At the DFT (r2SCAN) level, an isolated Ir solute atom in B2 TiRu shows a heat of solution of Ir on Ru's site of -2.03 eV, a heat of solution of Ir on Ru's site at saturation of -0.12 eV, a change of volume by one atom of Ir on Ru's site of 0.6 Å³ and a binding energy of Ir on Ru's site with a vacancy of 0.22 eV.